{"formula": "La-Ag-Ni-Al compound La2Ag3NiAl2", "sg": "P3m1, No. 156", "case": "on the lattice of La2Pd3NiAl2", "xc": "r2SCAN+rVV10", "electronic density of states near the Fermi level (within about 0.2 eV) [states/eV per atom]": 0.750}